Computed values

## bare TiN(100), surface N atom (bonded to 5 Ti, and to Mo of the adsorbate; level with the adsorbate-free surface's top heavy atom) beside the adsorbed product of the step MoF6 → MoF5* + F*, coverage 0.86 per nm²
r²SCAN ΔSCF on r²SCAN+rVV10 geometries results
remark: its lab check passed, but had no case like this; the program warned about the relaxation's electronic state; may be in another magnetic state; the product may have lower forms
initial-state term of ΔEB(N 1s) relative to the substrate line: 0.28 eV